monoclinic HfZrBr4Cl4 in P2, monoclinic
functional: r²SCAN
remark: doubtful: it includes the strain energy of another functional's geometry
E_mix (ref. HfZrCl8 and HfZrBr8, both P2): 0.155 meV per atom

triclinic HfZrBr2Cl6 in P1, triclinic
functional: LDA
remark: doubtful: it includes the strain energy of another functional's geometry
E_mix (ref. HfZrCl8 and HfZrBr8, both P2): 1.481 meV per atom

triclinic HfZrBr3Cl5 in P1, triclinic
functional: rVV10
remark: doubtful: it includes the strain energy of another functional's geometry
E_mix (ref. HfZrCl8 and HfZrBr8, both P2): 2.306 meV per atom